orthorhombic Sc5Al3N8 (scandium aluminum nitride) (space group Cmm2), neutral Sc(Al) center (site 1 of 2), 32-atom simulation cell, with respect to the elemental phases | LAK (remark: doubtful: it includes the strain energy of another functional's geometry) | formation enthalpy: -1.22 eV
trigonal Mo2Se3Te (space group P3m1), neutral V(Se) center (site 3 of 3), (0001) biaxial strain ε = -1.5%, 24-atom cell, relative to the pure elements | vdW-DF-cx (remark: doubtful: it includes the strain energy of another functional's geometry) | formation enthalpy: 2.95 eV
NbSnS4 (space group P2/m), neutral Sn-on-S antisite (next to 2 Nb and 1 Sn), 24-atom cell, from the pure elements | PBE+D3(BJ) | formation enthalpy: 0.62 eV
GeSb2Se4, neutral Ge-on-Sb antisite (site 2 of 2) in a sheet, 28-atom cell, from the pure elements | rev-vdW-DF2 | formation enthalpy: -0.01 eV
ilmenite-type LiAsO3 (space group R-3), neutral Li vacancy, 40-atom cell, from the pure elements | LDA | formation enthalpy: 6.06 eV
WMo2ReS8 (space group Pmm2), neutral H interstitial, 24-atom cell, from the pure elements | PET-OMat-S (machine-learned potential) (remark: doubtful: it includes the strain energy of another functional's geometry) | formation enthalpy: 1.07 eV
rhombohedral SnSiGe2 (space group R3m), neutral Si(Ge) center (next to 3 Si and 1 Sn), 28-atom simulation cell, with respect to the elemental phases | PBE (remark: doubtful: it includes the strain energy of another functional's geometry) | formation enthalpy: 0.11 eV
MnPd2Li (space group Fm-3m), neutral Pd vacancy, 32-atom cell, from the pure elements | r2SCAN (remark: doubtful: it includes the strain energy of another functional's geometry) | formation enthalpy: 1.61 eV